Calculated properties

When Ag ad-cluster of 5 atoms on Ru(0001) (lowest-energy structure found, unreacted with the surface) is calculated with RPBE (remark: the same calculation in r2SCAN+rVV10 missed its lab check), the binding energy per atom against isolated adatoms (positive if bound) is 0.05 eV, the energy to detach one atom as an isolated adatom is 0.09 eV, the energy per atom relative to the bulk metal is -0.17 eV, the binding energy per atom against free atoms (positive if bound) is 2.19 eV and the energy to split into adsorbed clusters of 3 and 2 atoms is 0.11 eV.
When a 6-atom Mo cluster on α-cristobalite SiO2(101) with 4.9 Si-H per nm² (lowest form found, unreacted with the surface) is calculated with HSE06+D3(BJ)//r2SCAN+rVV10 (remark: the same calculation in r2SCAN+rVV10 missed its lab check; rests on an intact structure that is metastable against reacting with the surface; the program warned about an electronic state), the binding energy per atom against isolated adatoms (positive if bound) is 2.23 eV, the binding energy per atom against free atoms (positive if bound) is 2.61 eV and the energy to split into adsorbed clusters of 4 and 2 atoms is 3.69 eV.
We ran RPBE on a 3-atom Ir cluster on TiN(111) terminated by a complete O layer at the positions of the next N layer (lowest-energy structure found, unreacted with the surface) (remark: the same calculation in r2SCAN+rVV10 missed its lab check; rests on an intact structure that is metastable against reacting with the surface; a cluster changed between flat and heaped in this method; the flat form may be barely stable, or a saddle; an idealized termination) and found that its binding energy per atom against isolated adatoms (positive if bound) is 2.20 eV, its energy per atom relative to the bulk metal is 3.43 eV and its binding energy per atom against free atoms (positive if bound) is 3.10 eV.
We ran rev-vdW-DF2 on Pd_3 on fully CH3-terminated Si(111) (one CH3 on each top Si atom) (lowest-energy structure found, unreacted with the surface) (remark: the same calculation in r2SCAN+rVV10 missed its lab check; may include a change of the surface itself; an atom lies within the surface; includes the cost of raising sunken adatoms to the surface; rests on an intact structure that is metastable against reacting with the surface) and found that its binding energy per atom against isolated adatoms (positive if bound) is -1.35 eV.
We ran DFT (PBEsol) on Al4 on θ-TaN(0001) terminated by a full NH layer in place of the next N (lowest-energy structure found, unreacted with the surface) (remark: the same calculation in r2SCAN+rVV10 missed its lab check; rests on an intact structure that is metastable against reacting with the surface; an idealized termination) and found that its binding energy per atom against isolated adatoms (positive if bound) is -0.50 eV, its energy to detach one atom as an isolated adatom is -0.57 eV, its energy per atom relative to the bulk metal is 0.52 eV, its binding energy per atom against free atoms (positive if bound) is 3.29 eV and its energy to split into adsorbed clusters of 2 and 2 atoms is -0.77 eV.
When a cluster of 3 Mo atoms on a MoS2 monolayer (lowest-energy structure found, unreacted with the surface) is calculated with DFT (PBEsol) (remark: the same calculation in r2SCAN+rVV10 missed its lab check; the flat form isn't level), the binding energy per atom against isolated adatoms (positive if bound) is 1.75 eV, the energy per atom relative to the bulk metal is 3.39 eV and the binding energy per atom against free atoms (positive if bound) is 3.73 eV.
When Al_2/m-HfO2(-111) (clean surface) (lowest-energy structure found, unreacted with the surface) is calculated with rev-vdW-DF2 (remark: the same calculation in r2SCAN+rVV10 missed its lab check; rests on an intact structure that is metastable against reacting with the surface), the binding energy per atom against isolated adatoms (positive if bound) is 0.08 eV and the energy to detach one atom as an isolated adatom is 0.17 eV.
When a 2-atom In cluster on bare α-Al2O3(0001) (lowest form found, unreacted with the surface) is calculated with r2SCAN+rVV10 (remark: this method missed its lab check), the binding energy per atom against isolated adatoms (positive if bound) is 0.29 eV, the energy to detach one atom as an isolated adatom is 0.58 eV and the binding energy per atom against free atoms (positive if bound) is 2.08 eV.
We ran r2SCAN+rVV10 on Ir ad-cluster of 2 atoms on W(110) (lowest-energy structure found, unreacted with the surface) (remark: this method missed its lab check) and found that its binding energy per atom against isolated adatoms (positive if bound) is 0.01 eV, its energy to detach one atom as an isolated adatom is 0.01 eV, its energy per atom relative to the bulk metal is -0.19 eV and its binding energy per atom against free atoms (positive if bound) is 7.76 eV.